Calculated properties

With r²SCAN ΔSCF on r²SCAN+rVV10 geometries, we obtain for a surface O atom (bonded to Si; 2.8 Å below the adsorbate-free surface's top heavy atom) beside adsorbed atomic F on α-cristobalite SiO₂ (101) with silanol number αOH = 4.9 nm⁻² (single silanols) (adsorbed at a surface density of 0.61 × 10¹⁴ per cm²) (remark: its lab check passed, but had no case like this; at best metastable, as a reacted form is lower; a bond of the surface opens; about the mean of a spin-split line) an initial-state contribution to the substrate-referenced oxygen 1s binding-energy shift of 0.64 eV.
Calculations on a surface O atom (bonded to 2 Hf, and to Mo of the adsorbate; 0.1 Å below the adsorbate-free surface's top heavy atom) beside intact adsorbed MoF6 on amine-functionalized monoclinic HfO₂(001) bearing 3.8 bridging NH₂ and 3.8 bridging OH groups per square nanometer (adsorbed at a surface density of 0.95 × 10¹⁴ per cm²) with r²SCAN ΔSCF on r²SCAN+rVV10 geometries (remark: its lab check passed, but had no case like this; the surface is metastable, as it has a lower form; at best metastable, as a reacted form is lower) yield an initial-state contribution to the substrate-referenced oxygen 1s binding-energy shift of 1.48 eV.
With PBEsol ΔSCF on HSE06 geometries, we obtain for an O atom (bonded to 2 Al at 1.69 to 1.71 Å with an angle of 121°; 3.2 Å from the defect's centre; 2.4 Å into the amorphous Al2O3 from the interface) at a Si dangling bond (backed by two Si and one O) (charge 0; spin moment 1 μB; 0.6 Å into the Si from the interface) in a stack of Al₂O₃/Si(001) (remark: atoms' shifts narrowly missed their lab check; one small model of the interface) an O 1s core-level shift in the initial-state approximation, with respect to the same atom in the absence of the defect of 0.04 eV and a core-hole screening contribution to the O 1s shift with respect to the same atom in the absence of the defect of -0.16 eV.
With r²SCAN ΔSCF on r²SCAN+rVV10 geometries, we obtain for an O atom (bonded to C, and to La of the surface; accepting an H bond from O) of intact adsorbed hexafluoroacetylacetone (enol) on clean h-La₂O₃(0001) surface (adsorbed at a surface density of 0.83 × 10¹⁴ per cm²) (remark: not checked against measurements) an initial-state part of the O 1s shift (relative to O bonded to C in gaseous Hhfac) of -1.78 eV.